Computed values

formula  space group  case  theory  result
Fe5B2Sb(001) surface  I4/mcm  -  DFT-r2SCAN  work function 4.7 eV
CaSn2O4  Imma  -  DFT-HSE06  theoretical least direct gap 2.70 eV
HgAsO3(10-11) surface  P-31m  -  r2SCAN+rVV10  ionization energy 7.4 eV
Ni2InAlO5  Cmcm  -  r2SCAN+U  theoretical least direct gap 2.78 eV
MgHgSe2  I-42d  light: 638, lifetime: 1, gap: HSE06, bands: semilocal  HSE06, with r2SCAN's spin-orbit correction  theoretical band gap in the cell 1.60 eV
Al2Te3 (dialuminum tritelluride)  C2/m  -  r2SCAN+rVV10  volume 33 Å³ per atom
AuIn2Bi  P-3m1  -  r2SCAN+rVV10  bulk modulus 67 GPa
BaTiP2  Pnma  -  PET-MAD, harmonic, on a structure that the potential relaxed and DFT didn't  lowest optical phonon at Γ (negative if imaginary) by a learned potential 53 cm⁻¹; highest phonon at Γ without the LO shift by a learned potential 432 cm⁻¹; lowest phonon among the waves that double the cell (negative if imaginary) by a learned potential 36 cm⁻¹; most imaginary phonon (negative, or 0 if there is none) by a learned potential 0 cm⁻¹; top of the phonon spectrum by a learned potential 432 cm⁻¹; mean phonon frequency by a learned potential 195 cm⁻¹
Cu2HgRuSe4  P21  -  r2SCAN+rVV10  formation energy -0.3 eV per atom
Ag5SbPON  Pmma  -  r2SCAN+rVV10  density 7.22 g/cm³; energy above competing phases 276 meV/atom; cohesive energy 3.48 eV/atom; states at Fermi level 0.23 per eV per atom
Rb2KZrSeIF4  I4mm  -  DFT-HSE06  theoretical least direct gap 4.79 eV; theoretical band gap with spin-orbit coupling 4.62 eV
Ni2SiTe4  P3m1  -  r2SCAN+rVV10  density 6.44 g/cm³; energy above competing phases 154 meV/atom; cohesive energy 3.61 eV/atom; states at Fermi level 0.43 per eV per atom